crystal, space group, system, method, remark, ΔHf (EF = E_VBM + Eg/2) [eV]
hexagonal CaAs, "P-62m, no. 189", "tin incorporated on the arsenic sublattice, Wyck. 4h, x/a = 1/3, y/b = 2/3, z/c = 0.22, growth limit with the lowest defect E_f", r2SCAN+rVV10 with HSE06 band edges, further charges may be stable, 1.67
cuspidine-type Ga2Pr4O9, -, "oxygen interstitial, at the allowed chemical potentials that minimize its formation energy", r2SCAN with HSE06 band edges, -, 0.73
triclinic CuAg2AsO4, "P1, no. 1", "copper antisite on the arsenic site, at the allowed chemical potentials that minimize its formation energy", r2SCAN with HSE06 band edges, further charges may be stable, 3.48
orthorhombic Pb3Li14Rb2O14, "Immm, no. 71", "barium incorporated on the rubidium sublattice, at the allowed chemical potentials that minimize its formation energy", r2SCAN with HSE06 band edges, further charges may be stable, 0.15